rev-vdW-DF2 gives the band of the Si-Cl stretch of Cl bonded to Si (2 modes per cell) at the reacting site after the step SiH2Cl2(g) → SiH2Cl* + Cl* (at the two atoms of one dimer (bare Si and bare Sn)) on Si(001)-(2×1) surface terminated with hydrogen except at the reaction site (A$_{cell}$ = 2.4 nm²) (remark: the product may have lower forms) a mean length of the stretching bonds of 2.090 Å.
r2SCAN+rVV10 predicts that the band of the symmetric C-H stretch of CH2 bonded to C and N (mixed with the symmetric C-H stretch of CH3 bonded to N; 2 modes per cell) at the reacting site before the step O-H* + O-Hf(NEtMe)3* → (O)2Hf(NEtMe)2* + HNEtMe (earlier: Hf(NEtMe)4 binds at O-H and loses NEtMe as HNEtMe) on amorphous SiO$_2$ with 4.1 OH/nm² (A$_{cell}$ = 1.5 nm²) (remark: one small patch, and a learned potential made the glass) has a mean length of the stretching bonds of 1.103 Å, a Cartesian force constant between the bond's two atoms (along the bond) of 27.1 eV/Å² and a share of the named motion in the band of 78 %.